First-principles data

Fe2Ca2O5 in Pmc21, no. 26
functional: r²SCAN+U
net spin moment: 0.00 μB per atom

Zn2Ca in Fd-3m, no. 227
functional: r²SCAN
heat of formation: -0.28 eV per atom
measured: Zn2Ca (Imma): formation enthalpy = -22.5 kcal/mol (298 K)

Li2TcO3 in C2/m
functional: PBE
average volume per atom: 9.0 A^3/atom

FeLiF4 in P-1, no. 2
functional: r²SCAN
heat of formation: -2.79 eV per atom

GaCuKO3 in C2/c, no. 15
functional: r²SCAN
maximum local magnetic moment: 0.56 μB
magnetization: 0.00 T
energy of the lowest non-ferromagnetic order relative to the ferromagnetic state: -83.2 meV per magnetic atom

AgBaLi3S3 in Pmm2, no. 25
functional: HSE06
heat of formation: -1.40 eV per atom

Ga2LiBrCl6 in Fdd2, no. 43
functional: r²SCAN+rVV10
calculated bandgap energy: 4.71 eV

ZnBa3O4 in R-3c, no. 167
functional: HSE06
calculated smallest direct gap: 3.50 eV

Sc6Co2In in Immm
functional: r²SCAN
heat of formation: -0.28 eV per atom

Fe2MnB3 in C2, no. 5
functional: r²SCAN
density: 6.71 g/cm³
E_hull (compound itself excluded from the hull): 1 meV per atom
E_coh per atom: 5.53 eV per atom
total DOS at the Fermi energy: 0.40 per eV per atom

FeLiO2 in C2/m, no. 12
functional: r²SCAN+U
average volume per atom: 8.9 A^3/atom

K2NiF4-type HfSr2O4
functional: HSE06
heat of formation: -3.23 eV per atom

SnIn2ZnN4 in Pm, no. 6
functional: r²SCAN
heat of formation: -0.05 eV per atom

GaZn3LuO6 in R3m, no. 160
functional: HSE06
calculated smallest direct gap: 3.27 eV
density: 6.73 g/cm³
E_hull (compound itself excluded from the hull): 23 meV per atom

ZrYN2 in R-3m, no. 166
functional: r²SCAN
density: 6.57 g/cm³
E_hull (compound itself excluded from the hull): -11 meV per atom
E_coh per atom: 6.82 eV per atom
total DOS at the Fermi energy: 0.23 per eV per atom

CuNi4Ca in P-6m2, no. 187
functional: PBEsol
density: 7.02 g/cm³
total DOS at the Fermi energy: 0.84 per eV per atom

Ir3U2Si5 in Ibam, no. 72
functional: r²SCAN
heat of formation: -0.86 eV per atom

KCN in Imm2
functional: r²SCAN+rVV10
heat of formation: -0.38 eV per atom
measured: KCN (Fm-3m): formation enthalpy = -113 kJ/mol (298 K)

Au2YSi2 in I4/mmm, no. 139
functional: r²SCAN
net spin moment: 0.00 μB per atom

CaGeIrO5 in C2/c
functional: r²SCAN
maximum local magnetic moment: 0.22 μB
magnetization: 0.00 T
energy of the lowest non-ferromagnetic order relative to the ferromagnetic state: -14 meV per magnetic atom

Ba(OH)2·H2O in Pmn21
functional: r²SCAN+rVV10
heat of formation: -1.62 eV per atom
measured: Ba(OH)2(H2O) (phase not stated): formation enthalpy = -299 kcal/mol (298 K)

ScRbTe2 in P-3m1, no. 164
functional: r²SCAN+rVV10
heat of formation: -1.46 eV per atom

PrMn2(AsO4)3 in C2/c
functional: r²SCAN
density: 4.40 g/cm³
E_hull (compound itself excluded from the hull): 80 meV per atom

AgNa2Br3 in P-3m1, no. 164
functional: DD-RSH-CAM with spin-orbit coupling
calculated bandgap energy: 4.88 eV

pyrochlore Tc2Sm2O7
functional: r²SCAN
average volume per atom: 12.6 A^3/atom

InGdO3 in P63/mmc, no. 194
functional: r²SCAN
maximum local magnetic moment: 6.87 μB
magnetization: 0.00 T
energy of the lowest non-ferromagnetic order relative to the ferromagnetic state: -3 meV per magnetic atom

Rh2MnY in Fm-3m, no. 225
functional: r²SCAN
maximum local magnetic moment: 4.13 μB
magnetization: 0.81 T
magnitude of the spin polarization at the Fermi level: 15 %
energy of the lowest non-ferromagnetic order relative to the ferromagnetic state: 38.8 meV per magnetic atom

CoSiB2O6 in R-3, no. 148
functional: r²SCAN+U
remark: the magnetic order is undecided
maximum local magnetic moment: 2.66 μB
magnetization: 0.42 T
energy of the lowest non-ferromagnetic order relative to the ferromagnetic state: 0.0 meV per magnetic atom

CrPdLiF6 in P-31c, no. 163
functional: r²SCAN+U fit to orders, mean field
Curie temperature TC in the mean-field approximation (energy-mapping method): 166 K

Ti3YBa2O8 in P4/mmm, no. 123
functional: PBEsol+DMFT at 600 K, paramagnetic
DMFT mass enhancement: 1.4
Sommerfeld parameter γ per f.u. in dynamical mean-field theory (DMFT): 15.3 mJ/(mol K²)
largest single-axis instantaneous local moment from dynamical mean-field theory: 1.40 μB
largest persistent on-site moment along one axis in the paramagnetic DMFT solution: 0.3 μB
DMFT gap in the paramagnetic phase: 0.0 eV

orthorhombic perovskite MnCaO3
functional: r²SCAN+U fit to orders, Monte Carlo
Néel point from a spin-model fit to magnetic orders: 48 K
measured: Néel temperature = 120 K (G-type order)

SnPdF6 in R-3, no. 148
functional: PBE
density: 4.52 g/cm³
E_hull (compound itself excluded from the hull): -46 meV per atom
E_coh per atom: 3.67 eV per atom